With PBEsol, we obtain for Hf6Sn2As (P-62m) an elastic constant C33 of 160.6 GPa, an elastic constant C44 of 80.43 GPa, a Poisson's ratio (Hill average) of 0.305, a longitudinal speed of sound in a polycrystal of 4.133 km/s, a transverse speed of sound in a polycrystal of 2.188 km/s and an elastic Debye temperature of 266.0 K.
With PBEsol, we obtain for Rb5AgO2Te (P4/mmm) a volume of 33.2 Å³/atom.
Calculations on BaMg2Cd3 (P4/mmm) with PET-OMat-S (machine-learned potential) yield a shear modulus (Hill average) of 14.32 GPa, a Young's modulus (Hill average) of 36.99 GPa, an elastic constant C11 of 33.79 GPa, an elastic constant C12 of 25.85 GPa, an elastic constant C13 of 21.47 GPa and an elastic constant C33 of 69.43 GPa.
Calculations on W2Mo2CrC5 (Pm) (Amm2 atomic arrangement with 25% mixed pairs) with PBEsol yield a density of states within about 0.4 eV of the Fermi level of 0.233 states/eV per atom.